Computed values

With DD-PBE0 on HSE06 geometries, we obtain for magnesium on the zirconium site next to a hydrogen interstitial in monoclinic ZrO2 (P21/c, no. 14) (charge 0, spin 1/2, about C1 symmetry, nucleus: Zr with 7 O at 2.08 to 2.19 Å, 2.08 Å from the atom with the most spin) (remark: this charge is never the stable one) a quadrupole coupling eQVzz/h of ⁹¹Zr of -36.8 MHz and a net spin on the atom (in its Voronoi cell) of -0.019 electrons.